compound & symmetry & method & result \\
\hline
La2Ni2Sn & P4/mbm, no. 127 & DFT-HSE06 & density of states within about 0.2 eV of the Fermi level 0.496 states/eV per atom \\
LiYPo2 & R-3m, no. 166 & DFT-PBEsol & electron effective mass 0.36 electron masses \\